Calculated properties

| compound | case | method | remark | result |
|---|---|---|---|---|
| (101) surface of α-cristobalite SiO2 with a single-silanol density of 4.9 nm⁻² | etch step (*O)3SnF + HF(g) → (*O)2SnF2···*OH (HF adding across the Sn-O back bond; Sn in place of the reacting Si atom), simulation cell of 1.63 nm² | r2SCAN+rVV10 | charges from the smooth valence density | transition-state Bader charge q of the reacting tin atom 2.62 e; transition-state Bader charge q of the reacting oxygen atom -1.44 e; transition-state Bader charge q of the reacting fluorine atom -0.73 e; transition-state Bader charge q of the reacting hydrogen atom 0.70 e |
| fluorinated rutile SnO2(110) (9.3 F/nm²) | ligand transfer F* + AlCl(CH3)2 → CH3* + AlFCl(CH3), which hands CH3 to a top Sn atom (originally bonded to 5 O and 1 F), surface area of 1.29 nm² per cell | r2SCAN+rVV10 | other bonds change too; sensitive to the slab's thickness | transition-state Bader charge of the reacting Sn atom 2.46 e; transition-state Bader charge of the reacting F atom -0.87 e; transition-state Bader charge of the reacting Al atom 2.43 e; transition-state Bader charge of the reacting C atom -0.62 e |